Simulation summary

| Formula | Symmetry | System | Method | Remark | Result |
|---|---|---|---|---|---|
| Pd2 Pt3 Zn4(0001) surface | P3̄m1 | 8.0 Å film | HISS | doubtful | workfunction 5.0 eV |
| La2Pd4AuSb3 | P-4m2 | - | r2SCAN | - | D(E) averaged from about 0.4 eV below to about 0.4 eV above E_F 0.420 states/eV per atom |
| Pt16 Si9 Zn2 | P1 | far pair | SevenNet-l3i5 (machine-learned potential) | doubtful: the cells may differ in a second way, such as a distortion that only some of them made, so their differences needn't come from the stated change | pair binding energy (negative = bound) -0.373 eV |
| Ag2 As4 Li1 Na1 Ra2 | C222 | - | r2SCAN | - | volumetric mass density 6.730 g/cm3; average nearest-neighbor distance 2.842 Å; a-axis length 6.683 Å; lattice constant b 11.01 Å; c-axis lattice parameter 6.690 Å; average bond length from Li to its 4 closest atoms 2.705 Å |
| Ba3SiO5 | I4/mcm | Br substituting for O (next to 6 Ba), 1 in 20 | HSE06 | - | calculated maximum gap around the Fermi energy 5.060 eV; net spin magnetization integrated over the cell 1 Bohr magnetons; highest spin magnetic moment among all atomic sites 0.033 Bohr magnetons |
| Pb3 S2 Se1(010) surface | P2₁/m | 12.0 Å film | GAM | - | calculated electronic band gap 1.4 eV |
| Ag6 Al1 Mg1 | P6̄m2 | - | r2SCAN+rVV10 | doubtful | D(E) averaged from about 0.4 eV below to about 0.4 eV above E_F 0.296 states/eV per atom |
| Ag1 Al2 Ti1 | P4mm | neutral Al vacancy (V_Al) (next to 4 Ag and 8 Al), 32-atom cell | r2SCAN | - | D(E) averaged from about 0.4 eV below to about 0.4 eV above E_F 0.524 states/eV per atom |
| B6 Rh8 Sr3 | Fmmm | neutral Rh vacancy (V_Rh) (site 1 of 3), 34-atom cell, from the pure elements | PET-OMat-S (machine-learned potential) | - | energy of formation 3.2 eV |
| enargite-type Cu₃SbS₄ | - | - | r2SCAN+SOC | doubtful: the average over energy may be far from the value at the Fermi level itself, and can even change the other way | D(E) averaged from about 0.4 eV below to about 0.4 eV above E_F 0.208 states/eV per atom |
| Ce2Ni2Sn | Immm | (001) surface, 3.9 Å film | r2SCAN | - | D(E) averaged from about 0.2 eV below to about 0.2 eV above E_F 3.588 states/eV per atom; near-E_F spin polarization 96.37 %; highest spin magnetic moment among all atomic sites 0.865 Bohr magnetons |
| Hf1 Ni8 Ti1 | P4/m | - | HSE06 | - | Debye temperature from elastic constants 347.6 K |
| Cd1 Hg1 Mg2 Se4(010) surface | Cm | 8.6 Å film | HSE06 | - | calculated electronic band gap 2.6 eV |
| Ca1 Ir2 Si1 | I4₁/amd | neutral Si vacancy (V_Si), 32-atom cell, from the pure elements | PBEsol | - | energy of formation 4.1 eV |
| Hf1 Mg3 N6 Ti2 | C2/m | neutral Mg vacancy (V_Mg) (site 1 of 2), 48-atom cell | HSE06 | - | calculated maximum gap around the Fermi energy 1.702 eV; calculated gap between the highest occupied and lowest unoccupied levels 0.000 eV |
| Ir1 Ti1 V2(110) surface | Ama2 | 9.8 Å film | r2SCAN | - | workfunction 4.1 eV |
| Sr4Zn8SnGeSi6 | I-42m | - | PBEsol | - | average volume per atom 19 Å3/atom |
| Ba2 La1 Nb1 O6 | C2/m | Nb-site Ir (Ir_Nb), 1 in 4 | r2SCAN | - | net spin magnetization integrated over the cell 2 Bohr magnetons |
| K2HgGeSe4 | I-42m | - | r2SCAN | doubtful | direction-averaged hole mass m_h (harmonic mean) 1.122 m_0 |
| Cl1 H2 La1 | R3̄m | 2D sheet, 1 layer | TASK | - | E_vac − E_CBM 3.2 eV |
| Cu2 Hf1 S2 Se1 | C2/m | - | vdW-DF3-opt2 | doubtful | average electron effective mass 0.97 m_0 |
| AlB2-type zirconium diboride | - | - | LDA+SOC | - | D(E) averaged from about 0.4 eV below to about 0.4 eV above E_F 0.104 states/eV per atom |
| ZnCd5Se3Te2S | Pm | - | M06-SX | doubtful: it includes the strain energy of another functional's geometry | ZnCd₅Se₃Te₃–ZnCd₅Se₃S₃ mixing energy (Pm endmembers as reference) 4.591 meV/atom |
| Cd1 Cr2 H4 K2 O10 | P1̄ | - | PBEsol | - | Voigt–Reuss–Hill shear modulus 16.75 GPa; E_Hill 43.63 GPa; ν (Hill average) 0.303 |
| Hf2 N3 Ti1(100) surface | P2₁/m | 10.8 Å film | r2SCAN | - | average nearest-neighbor distance 2.111 Å; vertical distance between the film's topmost and bottommost nuclei 9.557 Å; separation of the closest pair of atoms 1.957 Å |
| Ca2Cu3Ga2 | C2/m | Li substituting for Ga, 1 in 8 | PET-OMAD-S (machine-learned potential) | - | substitutional energy 0.9 eV |
| Be1 Cd1 S4 Zn2 | Cm | neutral S vacancy (V_S) (site 5 of 8), 32-atom cell | r2SCAN+D3(BJ)-ATM | - | calculated maximum gap around the Fermi energy 2.066 eV; calculated gap between the highest occupied and lowest unoccupied levels 2.066 eV |
| Hf5 Ir6 Mg1 | Immm | - | r2SCAN | - | D(E) averaged from about 0.4 eV below to about 0.4 eV above E_F 0.523 states/eV per atom |
| In7P6As | R3m | Ge substituting for In (site 2 of 7), 1 in 21 | r2SCAN | doubtful | substitutional energy 1.5 eV |
| Sr4FePtO8 | Cmmm | - | PBEsol+DMFT | - | largest long-lived d-shell local moment in the paramagnetic state 3.784 Bohr magnetons; highest instantaneous on-site magnetic moment of the d electrons 3.922 Bohr magnetons |
| Pt2Ag | P21/m | (001) surface, 8.3 Å film | PBEsol | - | surface energy γ 1.7 J m-2 |
| Al1 In2 Sb3(100) surface | Pmmn | 10.0 Å film | WC | - | D(E) averaged from about 0.2 eV below to about 0.2 eV above E_F 0.354 states/eV per atom |